* monoclinic HfO2 (P21/c), F on O's site next to Y on Hf's site, charge +1, spin 1/2, on the O site with 3 Hf at a mean 2.08 Å, about C1 symmetry, nucleus: Hf with 7 O at 2.06 to 2.18 Å, 2.13 Å from the atom with the most spin: PBEsol on HSE06 geometries site spin magnetisation (Voronoi-cell integration) -0.013 electrons